Calculated properties

amorphous In-Ga-Zn oxide (In:Ga:Zn = 2:1:3), Zn atom (neighbours O at 1.88, 1.93 and 1.99 Å; H at 1.61 Å; nearest metal In at 2.94 Å; 1.61 Å from the defect) at interstitial H (charge 0; as H on metal; nearest metals Zn at 1.6 Å, Zn at 1.7 Å, Zn at 1.9 Å, Zn at 3.2 Å and Zn at 3.2 Å) by HSE06 on r2SCAN geometries (remark: a learned potential made the glass; the structure isn't a minimum in HSE06; this form is never the stable one in HSE06) → spin-up minus spin-down s-electron count in the atomic PAW sphere 0.007 electrons, p component of the local spin magnetization in the PAW sphere 0.033 electrons, net spin of d character in the atom's projector augmented-wave sphere 0.042 electrons
a-InGaZnO4 at a low density of 5.53 g/cm³, Ga atom (neighbours O at 1.84, 1.86 and 1.91 Å; nearest metal Zn at 2.70 Å; 1.58 Å from the defect) with the most spin in its sphere at an O vacancy (charge +1; the missing O was bonded to 2 Ga and 3 Zn; nearest metals Ga at 1.6 Å, Zn at 2.3 Å, Zn at 2.4 Å, Ga at 2.4 Å and Zn at 2.4 Å) by LAK on r2SCAN geometries (remark: a learned potential made the glass; this form is never the stable one in HSE06) → spin-up minus spin-down s-electron count in the atomic PAW sphere 0.087 electrons, p component of the local spin magnetization in the PAW sphere 0.083 electrons, net spin of d character in the atom's projector augmented-wave sphere 0.014 electrons
amorphous Ga-Zn-O with Ga:Zn = 1:2, Zn atom (neighbours O at 1.91, 1.97, 1.97 and 2.02 Å; nearest metal Zn at 2.74 Å; 4.38 Å from the defect) at an O vacancy (charge +1; the missing O was bonded to 2 Ga and 1 Zn; nearest metals Ga at 1.7 Å, Ga at 1.7 Å, Zn at 2.2 Å, Zn at 2.7 Å and Zn at 3.6 Å) by DFT-r2SCAN (remark: a learned potential made the glass; this form is never the stable one in HSE06) → spin-up minus spin-down s-electron count in the atomic PAW sphere 0.001 electrons, p component of the local spin magnetization in the PAW sphere 0.002 electrons, net spin of d character in the atom's projector augmented-wave sphere 0.003 electrons
amorphous oxide with a metal composition of In:Ga:Zn = 2:1:1, Zn atom (neighbours O at 1.87, 1.95, 1.97 and 2.12 Å; nearest metal Zn at 2.87 Å; 4.55 Å from the defect) at interstitial H (charge 0; as H on metal; nearest metals In at 1.9 Å, Ga at 2.5 Å, In at 3.0 Å, Zn at 3.2 Å and In at 3.3 Å) by HSE06 on r2SCAN geometries (remark: a learned potential made the glass; the structure isn't a minimum in HSE06; this form is never the stable one in HSE06) → spin-up minus spin-down s-electron count in the atomic PAW sphere -0.001 electrons, p component of the local spin magnetization in the PAW sphere 0.001 electrons, net spin of d character in the atom's projector augmented-wave sphere 0.005 electrons
amorphous oxide with a metal composition of In:Ga:Zn = 1:1:2, O atom (neighbours Zn at 1.99 Å (which has 4 O), Zn at 2.06 Å (4 O), In at 2.10 Å (5 O), In at 2.12 Å (4 O); 2.98 Å from the defect) at an O vacancy holding one H (charge 0; as H on metal; the missing O was bonded to 1 In and 3 Zn; nearest metals Zn at 1.7 Å, In at 1.9 Å, Zn at 2.1 Å, Zn at 2.6 Å and Zn at 3.5 Å) by HSE06 on r2SCAN geometries (remark: a learned potential made the glass; it may ionize in a larger cell; this form is never the stable one in HSE06) → spin-up minus spin-down s-electron count in the atomic PAW sphere 0.006 electrons, p component of the local spin magnetization in the PAW sphere 0.043 electrons
amorphous oxide with a metal composition of In:Ga:Zn = 2:3:1, In atom (neighbours O at 2.06, 2.17, 2.25 and 2.25 Å; nearest metal Zn at 2.94 Å; 3.85 Å from the defect) with the most spin in its sphere at an O vacancy holding one H (charge 0; as H on metal; the missing O was bonded to 1 In and 2 Ga; nearest metals In at 2.0 Å, Zn at 2.2 Å, In at 3.1 Å, Ga at 3.2 Å and Ga at 3.2 Å) by DFT-r2SCAN (remark: a learned potential made the glass; this form is never the stable one in HSE06) → spin-up minus spin-down s-electron count in the atomic PAW sphere 0.135 electrons, p component of the local spin magnetization in the PAW sphere 0.081 electrons, net spin of d character in the atom's projector augmented-wave sphere 0.009 electrons
amorphous Ga-Zn oxide (Ga:Zn = 1:5), Ga atom (neighbours O at 1.82, 1.84 and 1.84 Å; nearest metal Zn at 2.88 Å; 1.71 Å from the defect) with the most spin in its sphere at an O vacancy (charge +1; the missing O was bonded to 1 Ga and 3 Zn; nearest metals Ga at 1.7 Å, Zn at 1.9 Å, Zn at 2.2 Å, Zn at 2.7 Å and Zn at 3.3 Å) by LAK on r2SCAN geometries (remark: a learned potential made the glass; the structure isn't a minimum in HSE06; this form is never the stable one in HSE06) → spin-up minus spin-down s-electron count in the atomic PAW sphere 0.025 electrons, p component of the local spin magnetization in the PAW sphere 0.058 electrons, net spin of d character in the atom's projector augmented-wave sphere 0.017 electrons
amorphous In-Ga oxide (In:Ga = 1:2), O atom (neighbours Ga at 1.84 Å (which has 5 O), Ga at 1.90 Å (4 O), In at 2.23 Å (3 O); 3.61 Å from the defect) at an O vacancy holding one H (charge 0; as H on metal; the missing O was bonded to 1 In and 3 Ga; nearest metals Ga at 2.1 Å, In at 2.1 Å, Ga at 2.3 Å, Ga at 2.4 Å and Ga at 3.3 Å) by LAK on r2SCAN geometries (remark: a learned potential made the glass; this form is never the stable one in HSE06) → spin-up minus spin-down s-electron count in the atomic PAW sphere 0.008 electrons, p component of the local spin magnetization in the PAW sphere 0.045 electrons
amorphous oxide with a metal composition of In:Ga:Zn = 5:1:6, O atom (neighbours In at 2.07 Å (which has 3 O), Zn at 2.08 Å (4 O), Zn at 2.12 Å (4 O), In at 2.22 Å (6 O); 3.11 Å from the defect) at an O vacancy (charge +1; the missing O was bonded to 1 In and 3 Zn; nearest metals In at 1.6 Å, Zn at 2.0 Å, Zn at 2.2 Å, Zn at 2.6 Å and Zn at 3.0 Å) by DFT-r2SCAN (remark: a learned potential made the glass; this form is never the stable one in HSE06) → spin-up minus spin-down s-electron count in the atomic PAW sphere 0.005 electrons, p component of the local spin magnetization in the PAW sphere 0.084 electrons
amorphous Ga2O3 (a-Ga2O3), O atom (neighbours Ga at 1.83 Å (which has 3 O), Ga at 1.88 Å (5 O), Ga at 1.98 Å (5 O); 2.91 Å from the defect) at an O vacancy (charge +1; the missing O was bonded to 3 Ga; nearest metals Ga at 1.9 Å, Ga at 2.2 Å, Ga at 2.6 Å, Ga at 2.7 Å and Ga at 2.9 Å) by LAK on r2SCAN geometries (remark: a learned potential made the glass; this form is never the stable one in HSE06) → spin-up minus spin-down s-electron count in the atomic PAW sphere 0.004 electrons, p component of the local spin magnetization in the PAW sphere 0.064 electrons
amorphous In-Ga-O with In:Ga = 1:5, O atom (neighbours Ga at 1.86 Å (which has 4 O), In at 2.12 Å (5 O), In at 2.28 Å (6 O), In at 2.56 Å (6 O); 2.75 Å from the defect) at an O vacancy (charge +1; the missing O was bonded to 2 In and 2 Ga; nearest metals Ga at 2.1 Å, In at 2.2 Å, In at 2.2 Å, Ga at 2.6 Å and Ga at 3.1 Å) by LAK on r2SCAN geometries (remark: a learned potential made the glass; this form is never the stable one in HSE06) → spin-up minus spin-down s-electron count in the atomic PAW sphere 0.009 electrons, p component of the local spin magnetization in the PAW sphere 0.044 electrons
amorphous Ga-Zn-O with Ga:Zn = 5:1, O atom (neighbours Ga at 1.84 Å (which has 4 O), Ga at 1.87 Å (5 O), Ga at 1.96 Å (3 O); 2.93 Å from the defect) at an O vacancy holding one H (charge 0; as H on metal; the missing O was bonded to 3 Ga; nearest metals Ga at 1.8 Å, Ga at 2.0 Å, Ga at 2.1 Å, Ga at 3.2 Å and Ga at 3.4 Å) by LAK on r2SCAN geometries (remark: a learned potential made the glass; it may ionize in a larger cell; this form is never the stable one in HSE06) → spin-up minus spin-down s-electron count in the atomic PAW sphere 0.013 electrons, p component of the local spin magnetization in the PAW sphere 0.037 electrons
amorphous In-Ga-Zn oxide (In:Ga:Zn = 1:4:1), Zn atom (neighbours O at 1.95, 1.97, 2.05 and 2.09 Å; nearest metal Ga at 3.21 Å; 3.27 Å from the defect) at an O vacancy (charge +1; the missing O was bonded to 3 Ga; nearest metals Ga at 1.8 Å, Ga at 2.4 Å, Ga at 2.8 Å, Ga at 2.9 Å and Ga at 3.1 Å) by DFT-r2SCAN (remark: a learned potential made the glass; this form is never the stable one in HSE06) → spin-up minus spin-down s-electron count in the atomic PAW sphere 0.000 electrons, p component of the local spin magnetization in the PAW sphere 0.001 electrons, net spin of d character in the atom's projector augmented-wave sphere 0.005 electrons
amorphous oxide with a metal composition of In:Ga:Zn = 4:1:1, In atom (neighbours O at 2.05, 2.11, 2.14, 2.23 and 2.26 Å; nearest metal In at 3.14 Å; 2.35 Å from the defect) at an O vacancy (charge +1; the missing O was bonded to 4 In; nearest metals In at 2.2 Å, In at 2.2 Å, In at 2.3 Å, In at 2.7 Å and In at 3.8 Å) by HSE06 on r2SCAN geometries (remark: a learned potential made the glass; it may ionize in a larger cell; this form is never the stable one in HSE06) → spin-up minus spin-down s-electron count in the atomic PAW sphere 0.014 electrons, p component of the local spin magnetization in the PAW sphere 0.008 electrons, net spin of d character in the atom's projector augmented-wave sphere 0.004 electrons
amorphous oxide with a metal composition of In:Ga:Zn = 1:2:1, O atom (neighbours Ga at 1.84 Å (which has 4 O), Zn at 2.06 Å (4 O), In at 2.25 Å (6 O); 2.88 Å from the defect) at interstitial H (charge 0; as H on metal; nearest metals Zn at 1.6 Å, Ga at 2.6 Å, Zn at 3.2 Å, Ga at 3.4 Å and In at 3.4 Å) by DFT-r2SCAN (remark: a learned potential made the glass; the structure isn't a minimum in HSE06; this form is never the stable one in HSE06) → spin-up minus spin-down s-electron count in the atomic PAW sphere 0.004 electrons, p component of the local spin magnetization in the PAW sphere 0.081 electrons
amorphous In-Zn-O with In:Zn = 1:2, In atom (neighbours O at 2.13, 2.13, 2.14, 2.23, 2.24 and 2.35 Å; nearest metal Zn at 2.98 Å; 3.66 Å from the defect) at interstitial H (charge 0; as H on metal; nearest metals Zn at 1.7 Å, Zn at 1.8 Å, In at 2.8 Å, Zn at 2.9 Å and Zn at 3.3 Å) by HSE06 on r2SCAN geometries (remark: a learned potential made the glass; the structure isn't a minimum in HSE06; this form is never the stable one in HSE06) → spin-up minus spin-down s-electron count in the atomic PAW sphere -0.003 electrons, p component of the local spin magnetization in the PAW sphere -0.002 electrons, net spin of d character in the atom's projector augmented-wave sphere 0.001 electrons